Computed values

rigid-ion Morse (force field) gives Ruddlesden-Popper Ba2ZrO4 [I4/mmm] (-4.5% biaxial strain in the (001) plane, other dimensions held) a lowest optical phonon at the zone centre (negative if imaginary) of 88.94 cm⁻¹.

PET-OMat-S (machine-learned potential) gives rhombohedral CdZn₆S₇ [R3m] a lowest optical phonon at the zone centre (negative if imaginary) of 32.62 cm⁻¹.

DFT (PBEsol) predicts that Pt2AgCu [P4mm] has a lowest optical phonon at the zone centre (negative if imaginary) of 86.14 cm⁻¹, a resistivity from phonons at 300 K (in the basal plane) of 7.549 μΩ cm, a resistivity from phonons at 300 K (along c) of 12.29 μΩ cm, an electron-phonon coupling constant λ of 0.299 and an electrons' mean free path at 300 K of 12.10 nm.

PET-OMAD-S (machine-learned potential) predicts that tetragonal CdZn₂SeTe₂ [I-4m2] has a lowest optical phonon at the zone centre (negative if imaginary) of 43.09 cm⁻¹.

r2SCAN meta-GGA predicts that orthorhombic CeZn₂GaAl [Imm2] has a lowest optical phonon at the zone centre (negative if imaginary) of 88.03 cm⁻¹.

DFT (PBEsol) predicts that rhombohedral Ga₂Al₅P₄Bi₃ [R3m] has a lowest optical phonon at the zone centre (negative if imaginary) of 22.68 cm⁻¹.

PET-OMat-S (machine-learned potential) gives orthorhombic CdZn₄S₄Se [Imm2] a lowest optical phonon at the zone centre (negative if imaginary) of 50.47 cm⁻¹, a mean lattice thermal conductivity at 300 K of 10.62 W/(m K) and a mean lattice thermal conductivity at 300 K with a single isotope of each element of 11.03 W/(m K).

HSE06 hybrid DFT predicts that orthorhombic CrRh₂ [Immm] (remark: not the ground state; doubtful) has a lowest optical phonon at the zone centre (negative if imaginary) of 136.0 cm⁻¹.

r2SCAN meta-GGA gives rhombohedral Ba₄N₂HBr [R-3m] (ε_biax = +1.5% in the (0001) plane, all other strains zero) a lowest optical phonon at the zone centre (negative if imaginary) of 23.75 cm⁻¹, a mean electronic relative permittivity of 5.333 and a long-wavelength refractive index (mean over directions) of 2.309.

HSE06 hybrid DFT gives Ti2MoC [C2/m] (on the lattice of Ti2NbC) a lowest optical phonon at the zone centre (negative if imaginary) of 92.10 cm⁻¹.

DFT (PBEsol) predicts that tetragonal Hf₂Bi [I4/mmm] has a lowest optical phonon at the zone centre (negative if imaginary) of 50.24 cm⁻¹.

MACE-MPA-0 (machine-learned potential) predicts that SrCaIn4O8 [F-43m] has a lowest optical phonon at the zone centre (negative if imaginary) of 88.08 cm⁻¹.

DFT (PBEsol) predicts that tetragonal CsRbLi₂Se₂ [P4mm] has a lowest optical phonon at the zone centre (negative if imaginary) of 60.55 cm⁻¹, a mean electronic relative permittivity of 4.399, a long-wavelength refractive index (mean over directions) of 2.097 and a birefringence (extraordinary less ordinary index) of -0.065.

PET-OMat-S (machine-learned potential) predicts that tetragonal MnPtCu₂ [I4/mmm] (+3% axial strain in the [110] direction) has a lowest optical phonon at the zone centre (negative if imaginary) of 139.0 cm⁻¹.

DFT (PBEsol) predicts that Na2LaBiTeS3 [Pm] (+1% uniaxial strain along [001], other dimensions held) has a lowest optical phonon at the zone centre (negative if imaginary) of 49.31 cm⁻¹, a mean electronic relative permittivity of 7.612 and a long-wavelength refractive index (mean over directions) of 2.759.

PET-OMat-S (machine-learned potential) predicts that trigonal La₃Te₂S [P-3m1] has a lowest optical phonon at the zone centre (negative if imaginary) of 74.14 cm⁻¹.

DFT (PBEsol) predicts that hexagonal MgZnGa [P6₃/mmc] has a lowest optical phonon at the zone centre (negative if imaginary) of -26.44 cm⁻¹.

MACE-MPA-0 (machine-learned potential) gives orthorhombic Hf₃TiIn [Imm2] (+3% axial strain in the [100] direction) a lowest optical phonon at the zone centre (negative if imaginary) of 54.78 cm⁻¹.

PET-OMat-S (machine-learned potential) gives monoclinic CaSr₄Se₃S₂ [Cm] a lowest optical phonon at the zone centre (negative if imaginary) of 80.00 cm⁻¹.

r2SCAN meta-GGA gives orthorhombic Zr₅Al [Cmmm] a lowest optical phonon at the zone centre (negative if imaginary) of 99.69 cm⁻¹.

r2SCAN meta-GGA predicts that D022 TaPd₃ (under uniaxial strain of +3.6% in the [100] direction, other dimensions fixed) has a lowest optical phonon at the zone centre (negative if imaginary) of 103.5 cm⁻¹.

PET-OMat-S (machine-learned potential) gives cubic SrYIr₄ [F-43m] a lowest optical phonon at the zone centre (negative if imaginary) of 51.82 cm⁻¹.

PET-MAD-S 1.6+D3(BJ) (machine-learned potential) predicts that trigonal HfTi₃Ge₂C₆ [P3m1] has a lowest optical phonon at the zone centre (negative if imaginary) of 50.24 cm⁻¹, a mean lattice thermal conductivity at 300 K of 46.01 W/(m K), a lattice thermal conductivity across the c axis at 300 K of 63.12 W/(m K), a lattice thermal conductivity along the c axis at 300 K of 11.78 W/(m K) and a mean lattice thermal conductivity at 300 K with a single isotope of each element of 58.99 W/(m K).

r2SCAN meta-GGA gives rhombohedral Ga₂Al₂NSb₃ [R3m] a lowest optical phonon at the zone centre (negative if imaginary) of -87.45 cm⁻¹.